Crystal & Symmetry & Case & Theory & Result \\
\hline
FePd & P6$_3$/mmc, no. 194 & -2% biaxial strain in the (0001) plane & MEAM (force field) & strain-induced change in total energy 11.71 meV per atom; mean in-plane stress σ$_∥$ (positive = tensile) -7.265 GPa \\
Na2AgI3 & P-3m1 & - & PBEsol & Debye temperature from elastic constants 151.3 K \\